Computed values

r2SCAN+rVV10 run on chromium(111) on top of hafnium disulfide (0001) (remark: this method failed a lab check: work of separation) finished: work of separation = 1.49 J/m^2
r2SCAN+rVV10 with dielectric-dependent hybrid r2SCAN band edges run on gallium antimonide (110)/InGaAs₂(100) [zincblende (110)], lattice match 3 (remark: this method missed its lab check) finished: valence band offset of GaSb with respect to InGaAs₂ = 0.59 eV, conduction band offset of GaSb with respect to InGaAs₂ = 0.58 eV
r2SCAN run on NbAu₂–α-Ga₂O₃(0001) interface finished: specific interfacial energy = -0.07 J/m^2
HSE06 run on (0001)-oriented Ti₅Si₃ contact on (111)-oriented silicon, with bismuth substituted for silicon at the interface, 2D concentration of 1.95×10¹⁴ atoms per cm² (remark: a nearly equal site gives another shift; the contact is strongly strained; this method puts another site lower; an idealized interface; the same calculation in r2SCAN failed its lab check) finished: energy on the substitutional site in the interior of Si relative to the main interface site = 1.27 eV, E_rel (substitutional, Si atomic layer 3, main interface site = 0) = 0.42 eV, ΔE (substituting for Si in Si atomic layer 2, relative to the main interface site) = 0.00 eV, relative energy E_rel on a lattice site in the 1st atomic plane of Si (main interface site taken as zero) = -0.10 eV, ΔE (substituting for Si in bulk Ti₅Si₃, relative to the main interface site) = 1.04 eV
r2SCAN+rVV10 run on palladium(100) on top of Cu₂ZnGeTe₄(001) finished: shortest interatomic distance across the interface = 2.41 Å, interface dipole = -0.21 eV
r2SCAN with HSE06 band edges run on iridium monosilicide–InGaAs₂(001) interface (remark: this method failed a lab check: a barrier's change between two contacts on one III–V crystal; this method failed a lab check: a barrier's change between two nitrides or other such compounds on Si or Ge) finished: electron Schottky barrier = 0.00 eV, hole Schottky barrier = 0.51 eV
r2SCAN+rVV10 run on Pnma GeS(100) on P-3m1 CaMg2N2(10-11) finished: work of separation = 0.90 J/m^2, shortest interatomic distance across the interface = 1.88 Å, interface dipole = 1.66 eV
r2SCAN+rVV10 run on tantalum hemicarbide (011̄1) on top of BST50(100) [perovskite (110)] finished: shortest interatomic distance across the interface = 2.00 Å, interface dipole = 0.83 eV
r2SCAN run on Ta₃Sn–6H-SiC(0001) interface finished: specific interfacial energy = 1.51 J/m^2
r2SCAN run on tantalum monoboride–4H-SiC(0001) interface finished: specific interfacial energy = 2.88 J/m^2
r2SCAN+rVV10 run on Cmcm ZrSi2(021) on P63/mmc Mg3BN3(10-10) finished: shortest interatomic distance across the interface = 1.73 Å, interface dipole = 1.15 eV
r2SCAN run on Re₂P–silicon(001) interface finished: specific interfacial energy = 1.51 J/m^2
r2SCAN with hybrid band edges run on 4H-SiC–a-Zn₀.₉Hf₀.₁O₁.₁ interface (remark: a learned potential made the glass) finished: valence band offset of 4H-SiC with respect to Zn₀.₉Hf₀.₁O₁.₁ = 1.778 eV
r2SCAN+rVV10 run on tungsten mononitride (101̄0) on top of hafnium triselenide (001) (remark: this method failed a lab check: work of separation) finished: work of separation = 0.39 J/m^2
r2SCAN+rVV10 with HSE06 band edges run on silicon triboride (010)/barium fluoride (110) finished: valence band offset of SiB₃ with respect to BaF₂ = 4.94 eV, conduction band offset of SiB₃ with respect to BaF₂ = -1.71 eV
r2SCAN+rVV10 with HSE06 band edges run on 6H silicon carbide (0001)B/tetragonal zirconia(101) finished: valence band offset of SiC with respect to ZrO₂ = 2.55 eV, conduction band offset of SiC with respect to ZrO₂ = -0.23 eV